An O atom (bonded to 2 In and 1 Ga; 3.10 Å from the defect) at an O vacancy (charge 0; the missing O was bonded to 1 In, 1 Ga and 1 Zn; nearest metals Zn at 1.3 Å, Ga at 2.0 Å, In at 2.4 Å, Ga at 3.2 Å and Ga at 3.5 Å) in amorphous InGaZnO4 (cooled at 270 K/ps) was studied in r2SCAN (remark: such values missed their lab check; a learned potential made the glass), where its ¹⁷O C_Q equals 4.54 MHz and its asymmetry parameter η of the electric field gradient tensor equals 0.30.